PBEsol (partly with r2SCAN force constants) + T-matrix and Boltzmann transport run on 3C-SiC, Mn at an interstitial site, +2 charge state with 5 unpaired e⁻, excluding scattering by free carriers (remark: the same calculation in r2SCAN missed its lab check on dopants that give free carriers; the defect's scattering is probably a little low; leaves out scattering by the defect's spin or reorientation; may not be converged in the phonon mesh; rough, as it's largely extrapolated to long waves) finished: lattice thermal conductivity κL (300 K, 1e21 defects/cm³) = 83.9 W/m-K